## anatase-type TiO2 with Ti-site co-doping by 1 Ca and 2 Ta per 8 formula units, most stable of the configurations tested, unstressed
GGA-PBEsol results
remark: the same calculation in r2SCAN+rVV10 missed its lab check; these methods wrongly put other TiO2 phases below rutile
energy relative to the rutile phase: -61.3 meV per formula unit

## gas-phase ion-pair formation e⁻ + SiEt(NMe2)2 → SiEt(NMe2)⁺ + NMe2⁻ + e⁻
PBE0-D3(BJ)//ωB97X-D3(BJ) results
remark: not checked against measurements
thermochemical threshold energy at 0 K: 9.18 eV

## gas-phase ligand exchange between WOCl4 and Zn(C2H5)2 to form WO(C2H5)Cl3 and Zn(C2H5)Cl
transition-state theory with Eckart tunneling on PBE0-D3(BJ)//ωB97X-D3(BJ) (ωB97X-V for some structures) results
remark: not checked against measurements; overstated, as the saddle lies below the reactants; another path may be far faster
log10 of the rate constant in cm³ molecule⁻¹ s⁻¹ (100 °C, high-pressure limit): -13.0
log10 of the rate constant in cm³ molecule⁻¹ s⁻¹ (200 °C, high-pressure limit): -13.6
log10 of the rate constant in cm³ molecule⁻¹ s⁻¹ (300 °C, high-pressure limit): -13.9
log10 of the rate constant in cm³ molecule⁻¹ s⁻¹ (400 °C, high-pressure limit): -14.1

## gaseous Hf(NMe2)2(OiPr), name: bis(dimethylamido)(isopropoxo)hafnium
r²SCAN-D4//ωB97X-D3(BJ) results
remark: not checked against measurements
vertical ionization energy: 5.73 eV
adiabatic ionization energy: 5.40 eV
vertical electron affinity: 0.05 eV
adiabatic electron affinity: 0.08 eV
anion vertical detachment energy: 0.28 eV

## an extra Mg atom in hydrogenated amorphous silicon carbide (SiC:H) with 42% H, charge +2, Fermi level at mid-gap, mean over cells' lowest sites
DD-PBE0 on r²SCAN geometries results
remark: not checked against measurements; the glass is a bond-switching model
solution energy (against a free Mg atom): 1.31 eV

## gas-phase reaction TaH(OEt)4 → Ta(OEt)3 + EtOH
transition-state theory on ωB97M(2)//PBE0-D3(BJ) results
remark: not checked against measurements; the saddle lies below the separated products
log10 of the high-pressure rate constant in s⁻¹ (200 °C): -12.3
log10 of the high-pressure rate constant in s⁻¹ (300 °C): -7.8
log10 of the high-pressure rate constant in s⁻¹ (400 °C): -4.6

## low-density a-InGaZnO4 (ρ = 4.75 g/cm³), O atom (neighbours Ga at 1.88 Å (which has 4 O), Ga at 1.91 Å (4 O), In at 2.29 Å (5 O); 2.28 Å from the defect) at an O vacancy (charge +2; the missing O was bonded to 2 In and 1 Ga; nearest metals In at 1.9 Å, In at 2.5 Å, Ga at 2.7 Å, Ga at 3.4 Å and In at 3.8 Å)
HSE06 on r²SCAN geometries results
remark: such values missed their lab check; a learned potential made the glass
quadrupole coupling C_Q of ¹⁷O: 6.92 MHz
field-gradient asymmetry η: 0.55

## amorphous phase of In-Ga-Zn-O with 3:1:1 cation stoichiometry, Zn atom (bonded to 4 O; 3.62 Å from the defect) at an O vacancy (charge +2; the missing O was bonded to 3 In and 1 Ga; nearest metals Ga at 2.1 Å, In at 2.5 Å, In at 2.5 Å, In at 2.7 Å and In at 3.3 Å)
r²SCAN results
remark: not checked against measurements; a learned potential made the glass; without the cell's charged background, about 0.2 eV higher per unit of positive charge; with the core hole its sign may differ
initial-state Zn 1s binding-energy shift (relative to its element's mean in the defect-free film): 0.12 eV
initial-state Zn 1s binding-energy shift (relative to the same atom without the defect): 0.24 eV

## zinc-blende SiGe [F-43m], interstitial Sn, an ordered alloy, in the lowest form on its migration path
r²SCAN results
remark: a rival form or path lies close; not checked against measurements
relaxation volume (charge 0): 28.5 Å³

## O-covered Mo(110) (0.50 ML, threefold sites, 2×1), surface O atom (bonded to 3 Mo; level with the surface's top heavy atom; one of 8 alike)
r²SCAN+rVV10 results
shortest bond length O-Mo: 2.02 Å
longest bond length O-Mo: 2.05 Å

## perovskite SrTiO3 with 4 Ba for Sr in 8 formula units, one quasi-random cell, (001) film clamped to the lattice of LaNiO3, space group P42mc, pseudocubic axes a ≤ b
GGA-PBEsol results
remark: not checked against measurements; functionals give different forms of the perovskite cell; for one orientation of the dopants; omits the quantum motion that keeps real SrTiO3 non-polar; includes local shifts around the defects
mean polar displacement of Ti along a: 0.000 Å
mean polar displacement of Ti along b: 0.000 Å
mean polar displacement of Ti along c: 0.308 Å

## the gas-phase reaction TiHCl3 → TiCl3 + H
ωB97M(2)//PBE0-D3(BJ) results
remark: not checked against measurements
bond dissociation enthalpy at 298 K: 212.9 kJ/mol